Simulation summary

bare Ru(0001) slab, surface Ru atom (bonded to 9 Ru, and to Cl of the adsorbate; level with the adsorbate-free surface's top heavy atom; one of 6 alike) beside the adsorbed product of the step TiCl3* → TiCl2* + Cl* (earlier: TiCl4 dissociates at its bond to Cl), areal coverage of 0.99 per square nanometer
functional: PBEsol ΔSCF on r2SCAN+rVV10 geometries
remark: its lab check passed, but had no case like this; the product may have lower forms
Ru 3d5/2 XPS peak position on a Fermi-referenced binding-energy scale calibrated with one measured line: 279.77 eV
Ru 3d5/2 binding energy shift relative to the substrate peak: -0.23 eV

bare RuAl(110), surface Ru atom (bonded to 6 Al and 4 Ru, and to Cl of the adsorbate; level with the adsorbate-free surface's top heavy atom; one of 2 alike) beside reacted InCl3 (split into ClIn (on Ru) and 2 × Cl (on Al and Ru)), coverage 1.00 per nm²
functional: RPBE ΔSCF on r2SCAN+rVV10 geometries
remark: its lab check passed, but had no case like this; its calibration, in a metal, may not carry over; other products may be lower
Ru 3d5/2 XPS peak position on a Fermi-referenced binding-energy scale calibrated with one measured line: 278.70 eV